Compound	Case	Theory	Remark	Burstein–Moss shift of the undoped host at the same electron concentration in the rigid-band approximation [eV]	Optical effective mass of the undoped host in the rigid-band approximation at the same electron concentration [m_e]	Unscreened plasmon energy of the undoped host at matched electron density in the rigid-band approximation (RBA) [eV]
GaN (P63mc) with Cl on 2.78% of the N sites (1.2×10²¹ cm⁻³)	periodic array of neutral dopants, at the undoped r2SCAN lattice, no spin-orbit coupling	LAK on r2SCAN geometries	the same calculation in HSE06 missed its lab check	2.061	0.595	2.38